With rev-vdW-DF2, we obtain for iridium replacing one titanium atom 1.3 Å below the silicon-terminated (021) face of C49-TiSi₂ (a<c<b cell choice) (remark: the real surface would probably be partly covered by its own adatoms) a height h of Ir above the top atoms of the bare surface of -1.57 Å, a shift of Ir from its lattice site of 0.39 Å, a d_min(Ir–Si) of 2.41 Å, a partial charge on Ir from Bader analysis of -1.38 e and a maximum displacement of the host atoms of 0.38 Å.
With rev-vdW-DF2, we obtain for a substitutional Ir impurity at a lattice site 2.1 Å beneath the (0001) surface of Ru a height h of Ir above the top atoms of the bare surface of -2.06 Å, a shift of Ir from its lattice site of 0.01 Å, a d_min(Ir–Ru) of 2.61 Å, a partial charge on Ir from Bader analysis of -0.30 e and a maximum displacement of the host atoms of 0.02 Å.
Calculations on one Ir atom filling a single Ta vacancy 1.3 Å beneath the Al-terminated (110) facet of Al₃Ta with rev-vdW-DF2 yield a height h of Ir above the top atoms of the bare surface of -1.50 Å, a shift of Ir from its lattice site of 0.24 Å, a d_min(Ir–Al) of 2.47 Å, a partial charge on Ir from Bader analysis of -3.00 e and a maximum displacement of the host atoms of 0.14 Å.